Relaxed structures from a DFT study of Ga on Zn's site next to N on O's site in ZnO (P63mc)

They can include metastable forms and reference structures, such as a clean host or a free molecule. Learned potentials proposed many of the starting structures, and made any amorphous part.

A periodic cell (GaNO149Zn149), relaxed in DD-r2SCAN (23.1% exact exchange):
300
Lattice="16.1289 0 0 -8.0644 13.968 0 0 0 15.5288" pbc="T T T"
Zn -0.023 1.869 0.006
Zn 1.612 4.658 -0.001
Zn 4.836 10.242 -0.001
Zn 6.435 13.053 0.006
O -6.482 13.054 1.876
O -0.007 1.864 1.97
O 3.219 1.858 1.958
O 6.457 1.871 1.968
O 9.68 1.863 1.967
O 12.901 1.863 1.968
O -1.612 4.652 1.966
O 1.611 4.655 1.968
O 4.835 4.656 1.963
O 8.064 4.656 1.966
O 11.29 4.653 1.967
O -3.224 7.441 1.966
O 0.001 7.447 1.965
O 3.225 7.45 1.967
O 9.673 7.44 1.968
O 6.45 7.452 1.962
O -4.844 10.224 1.986
O -1.612 10.242 1.963
O 1.615 10.243 1.965
O 4.839 10.245 1.968
O 8.064 10.251 1.958
O 0.008 13.04 1.966
O 3.229 13.038 1.966
O 6.447 13.042 1.97
O -3.212 13.051 1.986
Zn -4.824 12.097 2.537
Zn 1.608 0.949 2.585
Zn 4.846 0.938 2.58
Zn 8.065 0.932 2.582
Zn 11.288 0.931 2.586
Zn 14.507 0.936 2.594
Zn -0.002 3.73 2.59
Zn 3.226 3.724 2.581
Zn 6.451 3.729 2.584
Zn 9.676 3.725 2.584
Zn 12.902 3.727 2.586
Zn -1.612 6.517 2.582
Zn 1.613 6.519 2.585
Zn 4.839 6.518 2.581
Zn 8.06 6.516 2.584
Zn 11.29 6.517 2.582
Zn -3.224 9.307 2.575
Zn -0.001 9.312 2.578
Zn 3.225 9.311 2.585
Zn 6.452 9.312 2.581
Zn 9.675 9.302 2.58
Zn -1.608 12.106 2.575
Zn 1.615 12.105 2.582
Zn 4.833 12.104 2.59
Zn 8.046 12.1 2.585
O 1.609 0.927 4.543
O -4.852 12.113 4.515
O 8.066 12.111 4.543
O 4.836 0.939 4.552
O 8.065 0.933 4.554
O 11.292 0.931 4.558
O 14.516 0.931 4.561
O 0.001 3.722 4.559
O 3.223 3.724 4.552
O 6.449 3.728 4.555
O 9.676 3.725 4.556
O 12.904 3.724 4.558
O -1.611 6.515 4.554
O 1.613 6.517 4.556
O 4.838 6.518 4.553
O 8.061 6.519 4.555
O 11.289 6.517 4.554
O -3.224 9.31 4.55
O 0.003 9.31 4.55
O 3.227 9.312 4.556
O 6.45 9.314 4.552
O 9.669 9.31 4.552
O -1.61 12.104 4.55
O 1.616 12.105 4.554
O 4.841 12.106 4.559
Zn -4.84 10.248 5.144
Zn -3.231 13.036 5.144
Zn -0.001 1.862 5.178
Zn 3.224 1.863 5.17
Zn 6.451 1.864 5.17
Zn 9.676 1.863 5.172
Zn 12.901 1.863 5.179
Zn -1.613 4.656 5.176
Zn 1.613 4.656 5.176
Zn 4.836 4.656 5.173
Zn 8.063 4.657 5.172
Zn 11.289 4.656 5.172
Zn -3.226 7.45 5.167
Zn 3.226 7.449 5.173
Zn 9.676 7.449 5.17
Zn 0 7.45 5.171
Zn 6.45 7.451 5.173
Zn -1.612 10.242 5.163
Zn 1.612 10.243 5.171
Zn 4.838 10.242 5.176
Zn 8.063 10.244 5.17
Zn -6.449 13.035 5.173
Zn 0 13.037 5.167
Zn 3.225 13.036 5.176
Zn 6.451 13.037 5.178
O -0.001 1.862 7.146
O 3.222 1.863 7.139
O 6.451 1.863 7.141
O 9.678 1.863 7.143
O 12.904 1.861 7.15
O -1.612 4.655 7.147
O 1.613 4.654 7.147
O 4.836 4.656 7.144
O 8.063 4.657 7.143
O 11.29 4.655 7.143
O -3.226 7.447 7.138
O 0 7.449 7.143
O 3.226 7.449 7.144
O 9.676 7.449 7.141
O 6.45 7.452 7.144
O -4.841 10.244 7.118
O -1.612 10.242 7.134
O 1.613 10.243 7.143
O 4.84 10.244 7.147
O 8.062 10.246 7.139
O -6.456 13.039 7.138
O -3.228 13.038 7.118
O 0.001 13.038 7.138
O 3.227 13.036 7.147
O 6.452 13.038 7.146
Zn 4.837 0.928 7.75
Zn -3.228 9.314 7.745
Zn 9.679 9.315 7.75
Zn -4.836 12.104 7.74
Zn -1.616 12.106 7.745
Zn 1.613 0.932 7.763
Zn 8.063 0.931 7.758
Zn 11.288 0.931 7.762
Zn 14.516 0.931 7.769
Zn 0 3.724 7.766
Zn 3.226 3.722 7.765
Zn 6.45 3.724 7.76
Zn 9.676 3.725 7.76
Zn 12.902 3.726 7.762
Zn -1.614 6.52 7.76
Zn 1.612 6.519 7.761
Zn 4.838 6.518 7.762
Zn 8.064 6.519 7.76
Zn 11.29 6.52 7.758
Zn -0.003 9.313 7.759
Zn 3.224 9.312 7.761
Zn 6.453 9.313 7.765
Zn 1.61 12.105 7.76
Zn 4.839 12.106 7.766
Zn 8.064 12.104 7.763
O 1.613 0.935 9.732
O 4.835 0.933 9.72
O 8.063 0.93 9.728
O 11.289 0.931 9.733
O 14.518 0.93 9.742
O -0.001 3.722 9.738
O 3.225 3.721 9.738
O 6.45 3.725 9.731
O 9.677 3.725 9.731
O 12.903 3.725 9.733
O -1.614 6.519 9.731
O 1.612 6.518 9.733
O 4.838 6.518 9.733
O 8.064 6.519 9.731
O 11.29 6.52 9.728
O -3.225 9.312 9.714
O -0.002 9.313 9.73
O 3.225 9.313 9.733
O 6.454 9.314 9.738
O 9.674 9.314 9.72
O -4.839 12.106 9.703
O -1.613 12.104 9.714
O 1.612 12.106 9.731
O 4.84 12.107 9.738
O 8.061 12.103 9.732
Zn 6.448 1.859 10.345
Zn 9.674 1.862 10.347
Zn 12.901 1.864 10.348
Zn -1.615 4.659 10.349
Zn 1.613 4.657 10.35
Zn 4.839 4.655 10.35
Zn 8.064 4.656 10.347
Zn 11.288 4.659 10.347
Zn 3.225 7.45 10.349
Zn 6.452 7.449 10.35
Zn -3.227 7.456 10.345
Zn -0.002 7.452 10.348
Zn 9.678 7.454 10.345
Zn -4.837 10.248 10.335
Zn -1.618 10.246 10.344
Zn 1.61 10.243 10.348
Zn 4.838 10.242 10.35
Zn -6.444 13.032 10.333
Zn -3.229 13.033 10.335
Zn -0.007 13.034 10.345
Zn 3.222 13.036 10.349
Zn 0.003 1.861 10.357
Zn 3.229 1.858 10.356
Zn 8.07 10.242 10.356
Zn 6.454 13.034 10.357
O 0.006 1.86 12.336
O 3.22 1.855 12.336
O 6.449 1.861 12.315
O 9.676 1.863 12.318
O 12.902 1.863 12.32
O -1.613 4.656 12.321
O 1.614 4.656 12.322
O 4.836 4.655 12.322
O 8.063 4.657 12.318
O 11.289 4.657 12.318
O 3.226 7.449 12.321
O -3.226 7.452 12.316
O -0.001 7.451 12.32
O 6.451 7.452 12.322
O 9.676 7.452 12.315
O -4.837 10.242 12.289
O -1.616 10.245 12.315
O 1.611 10.243 12.32
O 4.839 10.242 12.322
O 8.068 10.251 12.336
O -6.461 13.042 12.292
O -3.224 13.036 12.289
O -0.003 13.036 12.316
O 3.226 13.036 12.321
O 6.456 13.033 12.336
Zn 1.615 0.914 12.924
Zn 4.844 0.911 12.94
Zn 8.061 0.929 12.933
Zn 11.286 0.932 12.935
Zn 14.512 0.933 12.934
Zn 0 3.729 12.935
Zn 3.226 3.723 12.936
Zn 6.452 3.721 12.935
Zn 9.675 3.726 12.935
Zn 12.9 3.728 12.935
Zn -1.617 6.523 12.935
Zn 1.611 6.521 12.936
Zn 4.839 6.518 12.936
Zn 8.068 6.52 12.935
Zn 11.29 6.522 12.933
Zn -3.236 9.32 12.938
Zn -0.007 9.316 12.935
Zn 3.222 9.312 12.936
Zn 6.453 9.312 12.936
Zn 9.697 9.317 12.94
Zn -1.626 12.11 12.938
Zn 1.607 12.106 12.935
Zn 4.834 12.103 12.935
Zn 8.08 12.112 12.924
Zn -4.835 12.103 12.992
O 1.583 0.846 14.949
O 4.855 0.948 14.908
O 8.072 0.934 14.904
O 11.292 0.929 14.906
O 14.51 0.934 14.908
O 0.005 3.714 14.909
O 3.214 3.706 14.91
O 6.451 3.73 14.906
O 9.678 3.724 14.907
O 12.906 3.724 14.906
O -1.611 6.513 14.906
O 1.612 6.517 14.908
O 4.838 6.519 14.909
O 8.06 6.516 14.906
O 11.291 6.51 14.904
O -3.229 9.3 14.908
O -0.004 9.314 14.907
O 3.227 9.313 14.908
O 6.461 9.331 14.91
O 9.671 9.289 14.908
N -4.9 12.141 14.936
O -1.604 12.114 14.908
O 1.619 12.106 14.906
O 4.85 12.106 14.909
O 8.123 12.173 14.949
Zn 3.242 1.846 15.518
Zn 6.461 1.865 15.524
Zn 9.679 1.863 15.524
Zn 12.894 1.867 15.526
Zn -1.612 4.656 15.523
Zn 4.834 4.651 15.519
Zn 8.064 4.656 15.523
Zn 11.29 4.654 15.524
Zn -3.228 7.449 15.522
Zn 9.68 7.44 15.524
Zn -0.003 7.453 15.522
Zn 3.224 7.45 15.525
Zn 6.453 7.455 15.519
Zn 1.608 10.244 15.522
Zn 8.086 10.237 15.518
Zn -4.84 10.291 15.509
Zn -1.627 10.251 15.516
Ga -6.406 13.01 15.51
Zn -3.268 13.013 15.509
Zn -0.001 13.039 15.522
Zn 3.226 13.036 15.523

A periodic cell (GaNO149Zn149), relaxed in r2SCAN:
300
Lattice="16.1778 0 0 -8.0889 14.0103 0 0 0 15.6339" pbc="T T T"
Zn -0.023 1.876 0.009
Zn 12.933 1.873 0.001
Zn 1.618 4.673 0.002
Zn 3.234 7.473 -0.001
Zn 4.85 10.272 0.002
Zn 6.452 13.092 0.009
O -6.5 13.093 1.889
O -0.007 1.869 1.98
O 3.23 1.864 1.969
O 6.477 1.876 1.978
O 9.709 1.869 1.977
O 12.94 1.869 1.978
O -1.617 4.666 1.976
O 1.616 4.669 1.979
O 4.85 4.67 1.973
O 8.088 4.67 1.976
O 11.324 4.667 1.977
O -3.234 7.464 1.976
O 0.001 7.47 1.976
O 3.235 7.472 1.977
O 6.469 7.475 1.973
O 9.702 7.463 1.978
O -4.859 10.255 1.994
O -1.617 10.273 1.972
O 1.62 10.274 1.976
O 4.853 10.276 1.979
O 8.089 10.281 1.969
O -3.222 13.09 1.994
O 0.008 13.079 1.976
O 3.239 13.077 1.976
O 6.466 13.081 1.98
Zn 4.861 0.94 2.6
Zn 8.09 0.935 2.603
Zn 11.322 0.934 2.607
Zn 14.551 0.939 2.615
Zn 1.614 0.952 2.606
Zn -0.002 3.742 2.611
Zn 3.236 3.736 2.602
Zn 6.47 3.741 2.604
Zn 9.705 3.737 2.604
Zn 12.941 3.738 2.607
Zn -1.616 6.537 2.603
Zn 1.618 6.539 2.606
Zn 4.853 6.538 2.602
Zn 8.085 6.536 2.604
Zn 11.324 6.537 2.603
Zn -3.234 9.335 2.595
Zn -0.001 9.341 2.598
Zn 3.235 9.339 2.606
Zn 6.471 9.34 2.602
Zn 9.705 9.33 2.6
Zn -4.837 12.133 2.561
Zn -1.613 12.143 2.595
Zn 1.619 12.141 2.603
Zn 4.847 12.14 2.611
Zn 8.071 12.136 2.606
O -4.866 12.149 4.545
O 1.614 0.93 4.571
O 4.851 0.941 4.58
O 8.089 0.935 4.582
O 11.326 0.933 4.585
O 14.56 0.934 4.589
O 0.001 3.734 4.587
O 3.233 3.736 4.579
O 6.469 3.739 4.583
O 9.706 3.736 4.583
O 12.943 3.735 4.585
O -1.616 6.535 4.582
O 1.618 6.537 4.584
O 4.853 6.538 4.581
O 8.085 6.538 4.583
O 11.323 6.537 4.582
O -3.234 9.338 4.578
O 0.003 9.338 4.578
O 3.237 9.34 4.584
O 6.47 9.342 4.579
O 9.699 9.338 4.58
O -1.615 12.141 4.578
O 1.621 12.142 4.582
O 4.855 12.142 4.587
O 8.091 12.147 4.571
Zn -0.001 1.868 5.216
Zn 3.234 1.869 5.208
Zn 6.471 1.869 5.208
Zn 9.706 1.868 5.21
Zn 12.94 1.869 5.217
Zn -1.618 4.67 5.214
Zn 1.618 4.671 5.215
Zn 4.851 4.67 5.211
Zn 8.088 4.671 5.21
Zn 11.324 4.67 5.21
Zn -3.236 7.472 5.205
Zn 0 7.473 5.21
Zn 3.235 7.472 5.211
Zn 6.47 7.474 5.211
Zn 9.705 7.471 5.208
Zn -4.855 10.278 5.183
Zn -1.617 10.273 5.201
Zn 1.617 10.274 5.209
Zn 4.853 10.273 5.214
Zn 8.087 10.275 5.208
Zn -6.469 13.075 5.211
Zn -3.24 13.075 5.183
Zn 0 13.076 5.205
Zn 3.235 13.076 5.214
Zn 6.471 13.076 5.216
O -0.001 1.867 7.191
O 3.232 1.869 7.184
O 6.47 1.869 7.186
O 9.707 1.868 7.189
O 12.943 1.867 7.195
O -1.617 4.669 7.192
O 1.618 4.669 7.193
O 4.851 4.67 7.189
O 8.087 4.671 7.189
O 11.324 4.669 7.189
O -3.236 7.47 7.183
O 0 7.472 7.188
O 3.235 7.472 7.189
O 6.47 7.474 7.189
O 9.705 7.472 7.186
O -4.855 10.275 7.164
O -1.617 10.273 7.179
O 1.618 10.274 7.188
O 4.854 10.275 7.193
O 8.086 10.277 7.184
O -6.475 13.079 7.183
O -3.237 13.077 7.164
O 0.001 13.077 7.183
O 3.236 13.076 7.192
O 6.471 13.077 7.191
Zn 1.618 0.935 7.819
Zn 4.852 0.931 7.806
Zn 8.087 0.933 7.814
Zn 11.322 0.934 7.818
Zn 14.56 0.933 7.824
Zn 0 3.736 7.822
Zn 3.236 3.734 7.821
Zn 6.47 3.735 7.816
Zn 9.705 3.737 7.815
Zn 12.941 3.737 7.818
Zn -1.619 6.54 7.816
Zn 1.617 6.539 7.817
Zn 4.853 6.538 7.817
Zn 8.089 6.539 7.816
Zn 11.324 6.539 7.814
Zn -3.238 9.342 7.801
Zn -0.003 9.342 7.815
Zn 3.234 9.34 7.817
Zn 6.473 9.341 7.821
Zn 9.708 9.343 7.806
Zn -4.851 12.14 7.795
Zn -1.621 12.143 7.801
Zn 1.615 12.142 7.816
Zn 4.853 12.142 7.821
Zn 8.088 12.141 7.819
O 1.618 0.938 9.795
O 4.85 0.936 9.783
O 8.087 0.933 9.791
O 11.323 0.934 9.796
O 14.562 0.933 9.805
O -0.001 3.734 9.801
O 3.235 3.732 9.8
O 6.47 3.736 9.794
O 9.706 3.736 9.793
O 12.942 3.737 9.796
O -1.619 6.539 9.794
O 1.617 6.538 9.795
O 4.853 6.538 9.796
O 8.088 6.539 9.794
O 11.324 6.54 9.791
O -3.235 9.341 9.777
O -0.002 9.341 9.793
O 3.235 9.341 9.795
O 6.474 9.342 9.8
O 9.703 9.342 9.783
O -4.854 12.142 9.766
O -1.618 12.141 9.777
O 1.616 12.142 9.794
O 4.855 12.144 9.801
O 8.085 12.139 9.795
Zn 0.003 1.867 10.43
Zn 3.239 1.863 10.43
Zn 6.467 1.865 10.418
Zn 9.703 1.868 10.42
Zn 12.94 1.869 10.421
Zn -1.62 4.673 10.422
Zn 1.618 4.671 10.423
Zn 4.854 4.669 10.423
Zn 8.088 4.67 10.421
Zn 11.322 4.673 10.42
Zn -3.237 7.479 10.419
Zn -0.002 7.475 10.421
Zn 3.235 7.472 10.422
Zn 6.472 7.471 10.423
Zn 9.707 7.477 10.418
Zn -4.851 10.279 10.408
Zn -1.623 10.277 10.418
Zn 1.614 10.274 10.421
Zn 4.853 10.273 10.423
Zn 8.094 10.273 10.43
Zn -6.464 13.072 10.406
Zn -3.239 13.072 10.408
Zn -0.007 13.074 10.419
Zn 3.232 13.076 10.422
Zn 6.473 13.074 10.43
O 0.006 1.866 12.416
O 3.231 1.861 12.416
O 6.468 1.867 12.395
O 9.705 1.869 12.398
O 12.941 1.868 12.4
O -1.618 4.671 12.402
O 1.619 4.671 12.402
O 4.851 4.669 12.402
O 8.087 4.671 12.399
O 11.323 4.671 12.398
O -3.236 7.475 12.396
O -0.001 7.474 12.4
O 3.235 7.472 12.401
O 6.471 7.474 12.402
O 9.706 7.475 12.395
O -4.852 10.275 12.37
O -1.622 10.276 12.396
O 1.616 10.274 12.4
O 4.853 10.273 12.402
O 8.093 10.281 12.416
O -6.479 13.08 12.373
O -3.235 13.074 12.37
O -0.003 13.075 12.396
O 3.235 13.075 12.402
O 6.476 13.072 12.416
Zn 1.62 0.917 13.014
Zn 4.859 0.913 13.031
Zn 8.085 0.932 13.024
Zn 11.32 0.934 13.025
Zn 14.555 0.936 13.024
Zn 0 3.741 13.025
Zn 3.236 3.734 13.026
Zn 6.471 3.732 13.026
Zn 9.705 3.737 13.026
Zn 12.94 3.739 13.025
Zn -1.622 6.543 13.026
Zn 1.616 6.541 13.027
Zn 4.853 6.538 13.027
Zn 8.093 6.54 13.026
Zn 11.324 6.542 13.024
Zn -3.247 9.349 13.029
Zn -0.008 9.344 13.026
Zn 3.232 9.34 13.027
Zn 6.472 9.34 13.026
Zn 9.727 9.346 13.031
Zn -1.631 12.147 13.029
Zn 1.611 12.143 13.026
Zn 4.849 12.139 13.025
Zn 8.104 12.148 13.014
Zn -4.849 12.14 13.086
O 1.589 0.854 15.046
O 4.87 0.949 15.005
O 8.096 0.937 15.002
O 11.326 0.932 15.004
O 14.554 0.937 15.005
O 0.005 3.727 15.007
O 3.224 3.718 15.008
O 6.47 3.741 15.004
O 9.707 3.736 15.005
O 12.945 3.735 15.004
O -1.616 6.533 15.004
O 1.617 6.537 15.006
O 4.852 6.539 15.007
O 8.084 6.536 15.004
O 11.326 6.53 15.002
O -3.24 9.329 15.006
O -0.004 9.342 15.005
O 3.236 9.341 15.006
O 9.702 9.318 15.005
O 6.481 9.359 15.008
O 1.623 12.143 15.004
O 4.864 12.142 15.007
N -4.911 12.176 15.031
O -1.61 12.152 15.006
O 8.144 12.207 15.046
Zn 3.253 1.853 15.626
Zn 6.481 1.87 15.632
Zn 9.708 1.869 15.632
Zn -1.617 4.67 15.632
Zn 4.849 4.665 15.627
Zn 8.088 4.67 15.631
Zn 11.325 4.668 15.632
Zn -3.238 7.472 15.63
Zn -0.004 7.476 15.63
Zn 6.473 7.478 15.627
Zn 9.709 7.463 15.632
Zn -4.854 10.326 15.615
Zn -1.632 10.282 15.623
Zn 1.612 10.275 15.63
Zn 8.111 10.266 15.626
Ga -6.425 13.049 15.616
Zn -3.281 13.05 15.615
Zn -0.001 13.078 15.63
Zn 3.236 13.075 15.632

A periodic cell (GaNO149Zn149, charge +1, net moment 1 μB), relaxed in HSEsol:
300
Lattice="16.0773 0 0 -8.0386 13.9233 0 0 0 15.5023" pbc="T T T"
Zn 6.453 1.865 -0.001
Zn 12.839 1.865 -0.001
Zn 9.646 7.412 0
Zn -4.822 10.168 0.018
Zn -1.601 10.203 0.003
Zn 4.815 10.203 0.003
Zn 8.036 10.168 0.018
Ga -6.432 12.972 0.015
Zn -3.199 13.006 0.006
Zn 6.414 13.006 0.006
O 0.003 1.84 1.929
O 3.211 1.84 1.93
O -6.432 12.968 1.882
O 6.429 1.853 1.962
O 9.646 1.854 1.959
O 12.862 1.853 1.962
O -1.608 4.635 1.959
O 1.607 4.631 1.957
O 4.822 4.635 1.959
O 8.038 4.64 1.959
O 11.253 4.64 1.959
O -3.216 7.425 1.96
O -0.001 7.422 1.959
O 3.215 7.422 1.959
O 6.431 7.425 1.96
O 9.646 7.424 1.963
O -4.828 10.206 1.971
O -1.612 10.209 1.965
O 1.607 10.208 1.96
O 4.826 10.209 1.965
O 8.042 10.206 1.971
O -3.227 12.991 1.961
O -0.005 12.992 1.957
O 3.219 12.992 1.957
O 6.441 12.991 1.961
Zn 1.607 0.94 2.582
Zn 4.827 0.929 2.582
Zn 8.041 0.925 2.581
Zn 11.251 0.925 2.581
Zn 14.464 0.929 2.582
Zn -0.002 3.706 2.57
Zn 3.216 3.706 2.57
Zn 6.433 3.712 2.581
Zn 9.646 3.711 2.579
Zn 12.858 3.712 2.581
Zn -1.607 6.494 2.579
Zn 1.607 6.492 2.576
Zn 4.821 6.494 2.579
Zn 8.037 6.493 2.583
Zn 11.255 6.493 2.583
Zn -3.21 9.273 2.592
Zn 0.001 9.278 2.581
Zn 3.213 9.278 2.581
Zn 6.424 9.273 2.592
Zn 9.646 9.268 2.602
Zn -4.8 12.044 2.607
Zn 8.014 12.044 2.607
Zn -1.605 12.064 2.586
Zn 1.607 12.065 2.577
Zn 4.819 12.064 2.586
O 1.607 0.913 4.529
O 4.816 0.924 4.543
O 8.036 0.925 4.544
O 11.256 0.925 4.544
O 14.476 0.924 4.543
O 0.001 3.7 4.535
O 3.213 3.7 4.535
O 6.429 3.71 4.544
O 9.646 3.712 4.542
O 12.863 3.71 4.544
O -1.609 6.495 4.543
O 1.607 6.492 4.541
O 4.823 6.495 4.543
O 8.038 6.499 4.546
O 11.253 6.499 4.546
O -0.002 9.282 4.545
O 3.217 9.282 4.545
O -1.615 12.068 4.548
O 1.607 12.066 4.542
O 4.829 12.068 4.548
O -3.22 9.285 4.553
O 6.434 9.285 4.553
O 9.646 9.285 4.56
O -4.834 12.07 4.55
O 8.048 12.07 4.55
Zn 0.002 1.852 5.172
Zn 3.212 1.852 5.172
Zn 6.429 1.854 5.163
Zn 9.646 1.855 5.16
Zn 12.862 1.854 5.163
Zn -1.605 4.638 5.158
Zn 1.607 4.637 5.156
Zn 4.819 4.638 5.158
Zn 8.038 4.64 5.161
Zn 11.253 4.64 5.161
Zn -3.215 7.423 5.167
Zn 0 7.424 5.161
Zn 3.214 7.424 5.161
Zn 6.429 7.423 5.167
Zn 9.646 7.422 5.172
Zn -4.824 10.208 5.184
Zn -1.607 10.209 5.169
Zn 1.607 10.209 5.162
Zn 4.821 10.209 5.169
Zn 8.038 10.208 5.184
Zn -6.432 12.995 5.2
Zn -3.216 12.995 5.177
Zn 0 12.993 5.164
Zn 3.214 12.993 5.164
Zn 6.43 12.995 5.177
O 0.004 1.853 7.137
O 3.21 1.853 7.137
O 6.426 1.854 7.128
O 9.646 1.856 7.125
O 12.865 1.854 7.128
O -1.606 4.641 7.124
O 1.607 4.639 7.122
O 4.82 4.641 7.124
O 8.038 4.642 7.126
O 11.254 4.642 7.126
O -3.217 7.429 7.131
O -0.001 7.426 7.125
O 3.215 7.426 7.125
O 6.431 7.429 7.131
O 9.646 7.431 7.136
O -4.826 10.219 7.147
O -1.61 10.212 7.134
O 1.607 10.211 7.127
O 4.824 10.212 7.134
O 8.04 10.219 7.147
O -3.223 12.994 7.141
O -0.003 12.994 7.129
O 3.217 12.994 7.129
O 6.437 12.994 7.141
O -6.432 13 7.158
Zn 8.039 0.928 7.742
Zn 11.252 0.928 7.742
Zn -0.001 3.717 7.744
Zn 3.215 3.717 7.744
Zn 6.431 3.714 7.74
Zn 9.646 3.713 7.742
Zn 12.861 3.714 7.74
Zn -1.608 6.498 7.742
Zn 1.607 6.498 7.741
Zn 4.822 6.498 7.742
Zn 8.038 6.497 7.747
Zn 11.254 6.497 7.747
Zn 0.001 9.282 7.744
Zn 3.214 9.282 7.744
Zn 1.607 12.066 7.745
Zn 1.607 0.934 7.775
Zn 4.824 0.93 7.753
Zn 14.467 0.93 7.753
Zn -3.215 9.282 7.754
Zn 6.429 9.282 7.754
Zn 9.646 9.282 7.761
Zn -4.823 12.068 7.776
Zn -1.607 12.067 7.752
Zn 4.821 12.067 7.752
Zn 8.037 12.068 7.776
O 1.607 0.937 9.75
O 4.823 0.929 9.723
O 8.039 0.928 9.708
O 11.252 0.928 9.708
O 14.468 0.929 9.723
O -0.002 3.719 9.713
O 3.216 3.719 9.713
O 6.431 3.716 9.707
O 9.646 3.714 9.708
O 12.861 3.716 9.707
O -1.609 6.503 9.708
O 1.607 6.5 9.707
O 4.823 6.503 9.709
O 8.038 6.5 9.712
O 11.253 6.5 9.712
O -3.22 9.288 9.721
O -0.001 9.284 9.711
O 3.215 9.284 9.711
O 6.434 9.288 9.721
O 9.646 9.288 9.729
O -4.831 12.076 9.75
O -1.612 12.07 9.72
O 1.607 12.067 9.712
O 4.826 12.07 9.72
O 8.045 12.076 9.75
Zn -0.015 1.873 10.327
Zn 3.229 1.873 10.327
Zn 6.44 1.863 10.324
Zn 9.646 1.859 10.324
Zn 12.852 1.863 10.324
Zn -1.614 4.649 10.324
Zn 1.607 4.649 10.326
Zn 4.829 4.649 10.324
Zn 8.04 4.643 10.325
Zn 11.252 4.643 10.325
Zn -3.217 7.427 10.328
Zn 0 7.428 10.326
Zn 3.214 7.428 10.326
Zn 6.431 7.427 10.328
Zn 9.646 7.423 10.33
Zn -4.823 10.209 10.343
Zn -1.605 10.21 10.33
Zn 1.607 10.211 10.328
Zn 4.819 10.21 10.33
Zn 8.037 10.209 10.343
Zn -3.208 12.999 10.343
Zn 0.003 12.997 10.328
Zn 3.212 12.997 10.328
Zn 6.423 12.999 10.343
Zn -6.432 13.006 10.356
O -0.01 1.87 12.31
O 3.224 1.87 12.31
O 6.437 1.862 12.29
O 9.646 1.859 12.29
O 12.854 1.862 12.29
O -1.616 4.648 12.291
O 1.607 4.643 12.294
O 4.83 4.648 12.291
O 8.041 4.645 12.292
O 11.251 4.645 12.292
O -3.22 7.432 12.295
O -0.002 7.427 12.293
O 3.216 7.427 12.293
O 6.434 7.432 12.295
O 9.646 7.429 12.297
O -4.828 10.225 12.32
O -1.609 10.212 12.298
O 1.607 10.211 12.294
O 4.823 10.212 12.298
O 8.042 10.225 12.32
O -3.222 12.996 12.319
O -0.002 12.996 12.296
O 3.216 12.996 12.296
O 6.436 12.996 12.319
O -6.432 13.036 12.368
Zn 4.844 0.936 12.912
Zn 8.043 0.931 12.911
Zn 11.248 0.931 12.911
Zn 14.447 0.936 12.912
Zn 1.607 0.988 12.851
Zn -0.009 3.743 12.914
Zn 3.224 3.743 12.915
Zn 6.436 3.719 12.911
Zn 9.646 3.714 12.911
Zn 12.855 3.719 12.911
Zn -1.611 6.505 12.91
Zn 1.607 6.504 12.911
Zn 4.825 6.505 12.91
Zn 8.038 6.497 12.912
Zn 11.253 6.497 12.912
Zn -3.211 9.281 12.912
Zn 0.002 9.282 12.911
Zn 3.212 9.282 12.911
Zn 6.425 9.281 12.912
Zn 9.646 9.274 12.918
Zn -4.815 12.068 12.914
Zn -1.599 12.064 12.914
Zn 1.607 12.066 12.911
Zn 4.813 12.064 12.914
Zn 8.029 12.068 12.914
O 4.853 0.922 14.876
O 8.043 0.922 14.876
O 11.248 0.922 14.876
O 14.438 0.922 14.876
O -0.008 3.711 14.878
O 3.222 3.711 14.878
O 6.433 3.714 14.876
O 9.646 3.712 14.877
O 12.858 3.714 14.876
O -1.609 6.5 14.876
O 1.607 6.491 14.877
O 4.823 6.5 14.876
O 8.036 6.501 14.878
O 11.255 6.501 14.878
O -3.219 9.291 14.881
O -0.001 9.28 14.878
O 3.215 9.28 14.878
O 6.433 9.291 14.881
O 9.646 9.28 14.886
O -4.903 12.084 14.932
O -1.625 12.061 14.882
O 1.607 12.063 14.878
O 4.839 12.061 14.882
O 8.117 12.084 14.932
N 1.607 0.849 14.953
Zn -0.028 1.851 15.46
Zn 3.242 1.851 15.46
Zn 9.646 1.856 15.497
Zn -1.616 4.646 15.498
Zn 1.607 4.636 15.496
Zn 4.83 4.646 15.498
Zn 8.041 4.643 15.497
Zn 11.251 4.643 15.497
Zn -3.214 7.424 15.498
Zn 0.002 7.423 15.497
Zn 3.212 7.422 15.497
Zn 6.428 7.424 15.498
Zn 1.607 10.207 15.498
Zn -0.001 12.991 15.495
Zn 3.215 12.991 15.495
